Computed values

W2Sn2S5Se3 (P3m1) / HSE (remark: doubtful: it includes the strain energy of another functional's geometry) / E<sub>f</sub>: -0.29 eV atom⁻¹
Pd<sub>5</sub>NiC<sub>2</sub> (C2) / r2SCAN+rVV10 / E<sub>f</sub>: 0.16 eV atom⁻¹
Zn<sub>5</sub>Hg<sub>2</sub>S<sub>7</sub> (I-4m2) / LDA / E<sub>f</sub>: -0.81 eV atom⁻¹
LaScRh2Te2 (P-4m2) / PET-OMat-S (machine-learned potential) / E<sub>f</sub>: -1.06 eV atom⁻¹